DFT results

Formula	Case	Method	Remark	ETS relative to neutral site + H2O(g) [eV]	Relative energy of the final state (zero: separated neutral site and H2O gas molecule) [eV]
O vacancy near the HfO2/SiO2/Si0.5Ge0.5(001) interface (Si0.5Ge0.5 strained to Si)	0.3 Å into the Si0.5Ge0.5 from interface 1, the upper (001) face of Si0.5Ge0.5 against SiO2, total charge 0, reaction: Si-Si + H2O → Si-OH + H-Si	HISS	one path at one site in one model; not checked against measurements	1.95	0.11